{"formula": "AuBO2", "sg": "C2/c", "xc": "PBEsol0", "theoretical smallest direct gap [eV]": 3.801}
{"formula": "Sr3SSe2", "sg": "Immm", "xc": "SCAN", "theoretical smallest direct gap [eV]": 3.131}
{"formula": "Cs2CuAuBr6", "sg": "I4/mmm", "xc": "HSE06 hybrid DFT", "theoretical smallest direct gap [eV]": 1.454}
{"formula": "ZnBi2ZrO6", "sg": "R3", "xc": "HSE06 hybrid DFT", "theoretical smallest direct gap [eV]": 4.392}